First-principles data

compound	case	method	remark	base-10 logarithm of the uptake rate on Ru(0001) relative to SiOCH at 150 °C
pristine Ru(0001) against a methylated amorphous SiO$_2$ model of SiOCH bearing 2.8 Si-CH$_3$ and 1.4 OH groups per nm²	initial uptake of tricarbonyl(2,3-dimethylbutadiene)ruthenium after the inhibitor trimethoxy(propyl)silane (100 Pa; a full layer wherever it stays), 10 Pa precursor partial pressure	transition-state theory on optB88-vdW//r2SCAN+rVV10 (no better than guessing on published processes)	r2SCAN+rVV10 missed its lab check on sticking probabilities; first steps on ideal surfaces, not a film's selectivity; one patch of a glass that a learned potential made; the slab may have a lower form; this approach missed its lab check on selectivity; uptake on Ru(0001) may be too high; uptake on SiOCH may be too low	-7.4